Calculated properties

r2SCAN run on Ga6TeSe2S3, two-dimensional (2D) nanosheet, uniaxial strain of +1.6% parallel to the shortest primitive vector finished: energy relative to the unstrained cell = 1.651 meV/atom, uniaxial stress, positive in tension = 1.150 N/m
rigid-ion Morse (force field) run on rhombohedral MgZnSn2O6 (magnesium zinc tin oxide) [R3, rhombohedral], (0001) biaxial strain, ε = -2% finished: energy relative to the unstrained cell = 10.11 meV/atom, mean in-plane stress, positive in tension = -7.311 GPa
PBE+D3(BJ) run on monoclinic HfTiS4 (hafnium titanium sulfide) [P2/m, monoclinic], applied [010]–[001] shear of +2.25% finished: energy relative to the unstrained cell = 1.891 meV/atom, shear stress = 1.361 GPa
PET-OMat-S (machine-learned potential) run on tetragonal Na2Re2AsP [P4mm, tetragonal], (001) biaxial strain, ε = +1.5% finished: energy relative to the unstrained cell = 3.571 meV/atom, mean in-plane stress, positive in tension = 2.000 GPa
PET-OMat-S (machine-learned potential) run on orthorhombic intermetallic Ru7Ni3 [Amm2, orthorhombic], (100) biaxial strain, ε = +0.8% finished: energy relative to the unstrained cell = 2.637 meV/atom, mean in-plane stress, positive in tension = 4.003 GPa
r2SCAN+rVV10 run on orthorhombic Pb3Zr2TiO9 (lead zirconium titanium oxide) [Amm2, orthorhombic], ε_biax = -4.5% in the (100) plane, all other strains zero finished: energy relative to the unstrained cell = 64.78 meV/atom, mean in-plane stress, positive in tension = -18.81 GPa
PBE run on rhombohedral Ge2ZrTiO6 [R3m, rhombohedral], +2.4% axial strain in the [0001] direction finished: energy relative to the unstrained cell = 2.210 meV/atom, uniaxial stress, positive in tension = 2.388 GPa
GFN1-xTB (tight binding) run on tetragonal In2PAs [P-4m2, tetragonal], (110) biaxial strain, ε = +1.6% finished: energy relative to the unstrained cell = 2.489 meV/atom, mean in-plane stress, positive in tension = 0.924 GPa
rigid-ion Morse (force field) run on MgO (magnesium oxide), (001) biaxial strain, ε = -1.6% finished: energy relative to the unstrained cell = 5.327 meV/atom, mean in-plane stress, positive in tension = -5.830 GPa
LDA run on orthorhombic Ge5Si [Imm2, orthorhombic], -3% axial strain in the [100] direction finished: energy relative to the unstrained cell = 9.304 meV/atom, uniaxial stress, positive in tension = -4.736 GPa
PET-OMAD-S (machine-learned potential) run on tetragonal intermetallic RuPt [P4/mmm, tetragonal], (001) biaxial strain, ε = -1.6% finished: energy relative to the unstrained cell = 11.58 meV/atom, mean in-plane stress, positive in tension = -8.550 GPa
r2SCAN+D3(BJ) run on W3NbS4Te4 [P3m1], +2.4% biaxial strain in the (0001) plane finished: energy relative to the unstrained cell = 15.34 meV/atom, mean in-plane stress, positive in tension = 4.707 GPa
rigid-ion Morse (force field) run on cubic BaTiO3 [Pm-3m], -1.5% biaxial strain in the (110) plane finished: energy relative to the unstrained cell = 6.463 meV/atom, mean in-plane stress, positive in tension = -5.504 GPa
PW91 run on trigonal MgCuSe2 (magnesium copper selenide) [P3m1, trigonal], applied [11-20]–[0001] shear of +3% (remark: doubtful: it includes the strain energy of another functional's geometry) finished: energy relative to the unstrained cell = 0.497 meV/atom
PET-MAD-S 1.6 (machine-learned potential) run on monoclinic HfWO4 (hafnium tungsten oxide) [P2_1, monoclinic], (001) biaxial strain, ε = -1.5% finished: energy relative to the unstrained cell = 6.255 meV/atom, mean in-plane stress, positive in tension = -5.996 GPa
CHGNet 0.3.0 (machine-learned potential) run on CaCu5-type LaCo5 [P6/mmm], +2% biaxial strain in the (0001) plane, other dimensions held finished: energy relative to the unstrained cell = 8.886 meV/atom, mean in-plane stress, positive in tension = 4.663 GPa
GFN1-xTB (tight binding) run on HfSi2N4 [Pm], -3% uniaxial strain along [010], other dimensions held finished: energy relative to the unstrained cell = 10.90 meV/atom, uniaxial stress, positive in tension = -9.588 GPa
PBEsol run on matlockite-type SrFCl [P4/nmm], +1.2% biaxial strain in the (001) plane finished: energy relative to the unstrained cell = 1.076 meV/atom, mean in-plane stress, positive in tension = 0.860 GPa
PET-OMAD-S (machine-learned potential) run on triclinic In5Ga3O12 (indium gallium oxide) [P1, triclinic], ε_biax = +2% in the (001) plane, all other strains zero finished: energy relative to the unstrained cell = 10.51 meV/atom, mean in-plane stress, positive in tension = 7.161 GPa
SevenNet-l3i5 (machine-learned potential) run on CoWP [Pnma], +1% biaxial strain in the (001) plane, other dimensions held finished: energy relative to the unstrained cell = 3.946 meV/atom, mean in-plane stress, positive in tension = 5.000 GPa
MACE-MPA-0 (machine-learned potential) run on rhombohedral intermetallic CaLu2ZrCu4 [R-3m, rhombohedral], -0.75% axial strain in the [0001] direction finished: energy relative to the unstrained cell = 0.257 meV/atom, uniaxial stress, positive in tension = -0.550 GPa
PBE run on orthorhombic Ag2ClBr [Imma, orthorhombic], (001) biaxial strain, ε = +2.4% finished: energy relative to the unstrained cell = 2.650 meV/atom, mean in-plane stress, positive in tension = 0.849 GPa
EAM (force field) run on dhcp silver, (0001) biaxial strain, ε = -1.2% finished: energy relative to the unstrained cell = 2.761 meV/atom, mean in-plane stress, positive in tension = -2.217 GPa
rev-vdW-DF2 run on orthorhombic WMo3S6Te2 [Imm2, orthorhombic], (010) biaxial strain, ε = -3% finished: energy relative to the unstrained cell = 28.24 meV/atom, mean in-plane stress, positive in tension = -7.628 GPa
PBE run on rhombohedral LiGaSe2 (lithium gallium selenide) [R3m, rhombohedral], applied [1-100]–[0001] shear of +1.2% finished: energy relative to the unstrained cell = 0.115 meV/atom, shear stress = 0.119 GPa
PBE+D3(BJ) run on trigonal CdHgSeTe [P3m1, trigonal], -0.5% axial strain in the [0001] direction finished: energy relative to the unstrained cell = 0.106 meV/atom, uniaxial stress, positive in tension = -0.223 GPa
EAM (force field) run on monoclinic intermetallic W4Mo [C2/m, monoclinic], (100) biaxial strain, ε = +2.4% finished: energy relative to the unstrained cell = 29.38 meV/atom, mean in-plane stress, positive in tension = 11.98 GPa
PET-OMAD-S (machine-learned potential) run on rhombohedral KCu4As2 (potassium copper arsenide) [R-3m, rhombohedral], (0001) biaxial strain, ε = +3% finished: energy relative to the unstrained cell = 17.32 meV/atom, mean in-plane stress, positive in tension = 5.042 GPa
PET-OMat-S (machine-learned potential) run on orthorhombic SrSi6N8 [Imm2, orthorhombic], -1.5% axial strain in the [001] direction finished: energy relative to the unstrained cell = 2.865 meV/atom, uniaxial stress, positive in tension = -5.010 GPa
MACE-MPA-0 (machine-learned potential) run on hexagonal LaThRu6B4 (lanthanum thorium ruthenium boride) [P6/mmm, hexagonal], (10-10) biaxial strain, ε = -3% finished: energy relative to the unstrained cell = 27.13 meV/atom, mean in-plane stress, positive in tension = -10.96 GPa
PET-MAD-S 1.6 (machine-learned potential) run on In4S3Se3 [R32], -2.4% biaxial strain in the (10-10) plane finished: energy relative to the unstrained cell = 8.184 meV/atom, mean in-plane stress, positive in tension = -2.295 GPa
r2SCAN run on B1 lithium chloride, -1% axial strain in the [111] direction finished: energy relative to the unstrained cell = 0.607 meV/atom, uniaxial stress, positive in tension = -0.651 GPa